Calculated properties

Formula & Symmetry & Functional & Cohesive energy by AFQMC [eV per atom] & Share of the cohesive energy that comes from correlation [%] \\
\hline
LiPN2 & I-42d & AFQMC on cohesion (with the RPA's size correction) & 4.64 & 45 \\